First-principles data

Task: estimate the GFN1-xTB (tight binding) result for WMo3S6Se2 (space group No. 187) (remark: doubtful: it relaxed to a cell whose proportions differ from the given one's by over 8%; without LO-TO splitting).
Answer: highest optical phonon frequency at Γ 406 cm-1